Calculated properties

[B3LYP-D4/C-PCM] first transition state in the aqueous cleavage of the Si-Sb bond of SiH2(OH)-SbH2 (a cluster model of antimony-doped silicon) by OH⁻ with N(CH3)4⁺, 3 further explicit waters, etchant at 1 mol/L, its parts already together, direct path with no adduct; at this point: Si-O forms, Si-Sb breaks and 2 H transfers: silicon–antimony separation along the bond to the leaving group = 2.698 angstrom, imaginary frequency magnitude = 419 cm-1, silicon–oxygen separation along the forming bond = 2.112 angstrom, angle between the forming bond and the leaving-group bond = 177 °